Calculated properties

formula & symmetry & case & theory & remark & result \\
\hline
Hf2GeAs3 & P-4m2 & (001) facet & the study of adsorption in HSE06 (starting from r2SCAN's structures) & - & hybrid-DFT (HSE06) adsorption energy for *H -0.48 eV; hybrid-DFT (HSE06) adsorption energy for *N 0.63 eV \\
2H-silver aluminate & - & (10-10) facet & the study of adsorption in HSE06 (starting from r2SCAN's structures) & - & hybrid-DFT (HSE06) adsorption energy for *H 0.52 eV \\
alpha-NaFeO2-type SrHfN2 & - & (10-14) facet & the study of adsorption in HSE06 (starting from r2SCAN+rVV10's structures) & at this coverage & hybrid-DFT (HSE06) adsorption energy for *H -0.13 eV \\
TiV4W & F-43m & (100) facet & the study of adsorption in HSE06 (starting from r2SCAN's structures) & - & hybrid-DFT (HSE06) adsorption energy for *H -1.33 eV \\
Hf3Zr9O4 & R32 & (11-26) facet & the study of adsorption in HSE06 (starting from r2SCAN's structures) & - & hybrid-DFT (HSE06) adsorption energy for *H -1.46 eV \\
Hf5BN4 & I4/m & (001) facet & the study of adsorption in HSE06 (starting from r2SCAN's structures) & - & hybrid-DFT (HSE06) adsorption energy for *H -0.163 eV \\
Pd3Cu & I4/mmm & (112) facet & the study of adsorption in HSE06 (starting from r2SCAN's structures) & - & hybrid-DFT (HSE06) adsorption energy for *H -0.62 eV; ΔE_ads(CO) at the HSE06 level -1.92 eV; HSE06-calculated ΔE_H* − ΔE_CO* 1.30 eV \\
HfNb2Mo & Immm & (112) surface & the study of adsorption in HSE06 (starting from r2SCAN's structures) & - & hybrid-DFT (HSE06) adsorption energy for *H -1.13 eV; hybrid-DFT (HSE06) adsorption energy for *N -2.95 eV; ΔΔE_ads(H − N) from HSE06 hybrid DFT 1.82 eV \\